DFT results

Q: What does PBEsol give for the (113) surface of TiN (Fm-3m) (unreconstructed, vicinal to Ti-ended (111), second lowest-energy edge termination in PBEsol at midway chemical potentials, whose least coordinated atom is Ti with 3 neighbours, with 0.33 more N atoms per period than the crystal and its terraces would have) (remark: not checked against measurements)?
A: The work function φ is 3.37 eV.
In the lab, TiN (Fm-3m) shows a work function of 4.6 eV.